Computed values

cubic ordered In0.25Al0.75P (P-43m, No. 215), substitutional Hg on the Al site (HgAl) by r2SCAN, against HSE06's band edges => EC − ED 2.13 eV, acceptor level position above Ev 0.64 eV, depth of the defect's deepest level from the nearer band edge 0.64 eV, defect luminescence band maximum 1.66 eV, classical capture barrier 6.29 eV
orthorhombic Pb3ZrTi2O9 (Pmm2, No. 25), substitutional Cu on the Pb site (CuPb) by r2SCAN, against HSE06's band edges => EC − ED 2.57 eV, acceptor level position above Ev 2.22 eV, depth of the defect's deepest level from the nearer band edge 1.17 eV, defect luminescence band maximum 1.10 eV, classical capture barrier 0.27 eV
Ag2GeTe2Se (Cmc21), interstitial Mg by r2SCAN+rVV10, against HSE06's band edges => EC − ED 0.44 eV, depth of the defect's deepest level from the nearer band edge 0.15 eV
triclinic Bi7Ta3O18 (P1, No. 1), interstitial N atom (N_i) by r2SCAN, against HSE06's band edges => EC − ED 2.24 eV, acceptor level position above Ev 1.67 eV, depth of the defect's deepest level from the nearer band edge 1.67 eV